Simulation summary

[harmonic transition-state theory on r²SCAN+rVV10//rev-vdW-DF2] reaction Ni(iPr-dad)2* → Ni(iPr-dad)* + iPr-dad* on Ni/Si-terminated NiSi(111) precovered with 3.9 Cl per nm², 1.54 nm² cell, iPr-dad: 1,4-diisopropyl-1,4-diazabutadiene (remark: the same calculation in rev-vdW-DF2 missed its lab check on clean surfaces' barriers; the search may have missed a lower arrangement of the layer; may be too fast, as any rise to the separated fragments isn't counted): log10(sr) at 300 °C, with sr the reactive sticking coefficient without blocking by the layer = -6.2
[harmonic transition-state theory on r²SCAN+rVV10//rev-vdW-DF2] H2O2* dissociation to 2 OH* on the Mo(110) surface covered with 4.5 N(CH3)2 per nm², periodic surface cell of 1.12 square nanometres (remark: the same calculation in rev-vdW-DF2 missed its lab check on clean surfaces' barriers; the layer rearranges into a higher form than its reference, and a lower one may exist; any barrier to entering the layer is left out; only an estimate, as no saddle converged): log10(sr) at 300 °C, with sr the reactive sticking coefficient without blocking by the layer = 0.0
[harmonic transition-state theory on r²SCAN+rVV10//rev-vdW-DF2] NH3* dissociation to NH2* and H* on the Ru(10-15) surface with 1.8 preadsorbed EtCp ligands per nm², periodic surface cell of 1.69 square nanometres (remark: the same calculation in rev-vdW-DF2 missed its lab check on clean surfaces' barriers; any barrier to entering the layer is left out): log10(sr) at 300 °C, with sr the reactive sticking coefficient without blocking by the layer = -0.2
[harmonic transition-state theory on r²SCAN+rVV10//rev-vdW-DF2] Si2H6* → 2 SiH3* on acac-precovered Ir(111) (3.1 acac/nm²), 1.61 nm² cell, acac: acetylacetonate (remark: the same calculation in rev-vdW-DF2 missed its lab check on clean surfaces' barriers; the layer has a lower arrangement that the search missed; the layer rearranges into a higher form than its reference, and a lower one may exist; the search may have missed a lower arrangement of the layer; the path may rise further; any barrier to entering the layer is left out; only an estimate, as no saddle converged): log10(sr) at 300 °C, with sr the reactive sticking coefficient without blocking by the layer = -5.0
[harmonic transition-state theory on optB88-vdW//rev-vdW-DF2] surface reaction *HCl → *Cl + *H on the Rh(211) surface already carrying 5.6 chlorine atoms per nm², periodic surface cell of 1.07 square nanometres (remark: the same calculation in rev-vdW-DF2 missed its lab check on clean surfaces' barriers; any barrier to entering the layer is left out): log10(sr) at 300 °C, with sr the reactive sticking coefficient without blocking by the layer = 0.0